Simulation summary

1. a-In–Ga–Zn–O with cation ratio In:Ga:Zn = 3:1:1, O atom (neighbours In at 2.06 Å (which has 6 O), In at 2.15 Å (5 O), In at 2.19 Å (5 O)), defect-free quenched configuration #2: LAK ΔSCF on r2SCAN geometries (remark: not checked against measurements; a learned potential made the glass) O 1s XPS binding energy shift vs. the mean over O atoms in the defect-free film -0.56 eV
2. Si-substituted Hf site in an a-HfO2 stack with TiN(001) electrodes on both sides and 5.2 more O per square nanometre, 3.1 Å from the electrode's outer plane at interface 1, in the amorphous HfO2, at a site bonded to 1 N + 7 O, 8.6×10¹³ per cm²: LAK (remark: one site in one model; the defect moves or rebonds away from this site; only its sign was checked against measurements) change in n-type Schottky barrier height, ΔSBH_n (positive with rising EWF) -0.16 eV
3. the gas-phase dissociative ionization e⁻ + GaMe3(NMe3) → GaMe2(NMe3) + CH3⁺ + 2 e⁻: B2GP-PLYP-D3(BJ)//ωB97X-D3(BJ) (remark: not checked against measurements) thermochemical threshold at 0 K 13.09 eV
4. H2O/(2×2)-O/Pt(111) with a quarter monolayer of fcc-site O, intact molecule, surface coverage 0.94 nm^-2: vdW-DF2 (remark: not checked against measurements) binding energy to the surface (negative if bound) -0.36 eV
5. cubic NiAl in Pm-3m, surface step running in the [011] direction on the (100) facet with aluminum termination, unreconstructed, one layer high, from the vicinal (5 -1 1) surface with terraces 10.1 Å wide, second lowest-energy edge termination in PBEsol at midway chemical potentials, whose least coordinated atom is Al with 6 neighbours, stoichiometric, for the Ni atom with 10 neighbours within 2.98 Å: PBEsol displacement Δz from the ideal bulk site along the outward normal of the vicinal surface 0.00 Å, average bond length change relative to bulk -1.9 %, centre of the occupied d band (ε_d − E_F) -2.53 eV
6. the gas-phase dissociative ionization e⁻ + InF2Br → InFBr⁺ + F + 2 e⁻: CCSD(T)//ωB97X-D3(BJ) (remark: not checked against measurements) thermochemical threshold at 0 K 12.81 eV
7. hexagonal close-packed Os: r2SCAN (VASP) (remark: not checked against measurements) specific Sharvin conductance, (0001) plane 1.43 ×10¹⁵ S/m², specific Sharvin conductance, (10-10) plane 1.11 ×10¹⁵ S/m², specific Sharvin conductance, (11-20) plane 1.17 ×10¹⁵ S/m², specific Sharvin conductance, (10-11) plane 1.32 ×10¹⁵ S/m², orientation-averaged ballistic conductance per unit area 1.33 ×10¹⁵ S/m²
8. amorphous SiO2 surface with an OH density of 4.1 nm⁻², reaction O-H* + SiH4 → O-SiH3* + H2, in-plane cell area 1.45 nm²: rev-vdW-DF2//r2SCAN+rVV10 (remark: r2SCAN+rVV10 missed its lab check on barriers; one patch of a glass that a learned potential made; the slab has a lower form) activation barrier from the adsorbed state 1.48 eV, transition-state energy referenced to the reactants at infinite separation 1.17 eV